crystal	space group	system	functional	remark	¹⁷⁷Hf principal hyperfine coupling constant (smallest in magnitude) [MHz]	¹⁷⁷Hf HFC principal value Aii (second largest in magnitude) [MHz]	¹⁷⁷Hf principal hyperfine coupling constant (largest in magnitude) [MHz]
HfO2	Pca21	La on Hf's site, charge +1, spin 1, about C1 symmetry, nucleus: Hf with 7 O at 2.02 to 2.30 Å, 5.13 Å from the atom with the most spin, mean of 2 alike	HSE06	a lower, rearranged state exists; the defect's images may have set the spin's place; the electron may be partly the host's own; the isotropic part lacks core polarization	-11.7	-12.5	-13.6